Simulation summary

formula & case & method & remark & bond strength (BDE, 0 K) [eV] \\
\hline
MoO2Cl2·OC4H8 → MoOCl2·OC4H8 + O, isolated molecules & thf: tetrahydrofuran & B2GP-PLYP-D3(BJ)//ωB97X-D3(BJ) & not checked against measurements; a ground state's spin is unsure & 5.97 \\
the gas-phase dissociation SbH2(NEt2) → SbH(NEt2) + H & - & CCSD(T)//ωB97X-D3(BJ) & not checked against measurements & 2.62 \\
gas-phase dissociation AsMe2(OiPr) → AsMe(OiPr) + CH3 & - & ωB97M-V//ωB97X-D3(BJ) & not checked against measurements & 2.68 \\
reaction Mo(CO)3(PH3)(g) → Mo(CO)2(PH3)(g) + CO(g) & - & CCSD(T)//ωB97X-D3(BJ) & not checked against measurements & 1.86 \\
the gas-phase dissociation CrO2(OH)(OiPr) → CrO(OH)(OiPr) + O & - & r2SCAN-D4//ωB97X-D3(BJ) & not checked against measurements; the double hybrid and the other functionals disagree & 5.24 \\
gas-phase dissociation Co(NMe2)2 → Co(NMe2) + NMe2 & - & CCSD(T)//ωB97X-D3(BJ) & not checked against measurements; a ground state's spin is unsure & 3.15 \\
gas-phase dissociation MgCp(OSiMe3) → MgCp + OSiMe3 & - & r2SCAN-D4//ωB97X-D3(BJ) & not checked against measurements & 4.76 \\
gas-phase dissociation PMe2(NiPr2) → PMe2 + NiPr2 & - & r2SCAN-D4//ωB97X-D3(BJ) & not checked against measurements & 2.56 \\
the gas-phase dissociation TeH(NHtBu) → Te(NHtBu) + H & - & CCSD(T)//ωB97X-D3(BJ) & not checked against measurements & 2.56 \\
gas-phase dissociation WCl4(OiPr)2 → WCl4(OiPr) + OiPr & - & B2GP-PLYP-D3(BJ)//ωB97X-D3(BJ) & not checked against measurements & 3.35 \\
gas-phase dissociation PCl2(OtBu) → PCl2 + OtBu & - & CCSD(T)//ωB97X-D3(BJ) & not checked against measurements & 3.76 \\
gas-phase dissociation SbCl3(NMe3) → SbCl2(NMe3) + Cl & - & ωB97M-V//ωB97X-D3(BJ) & not checked against measurements & 3.48 \\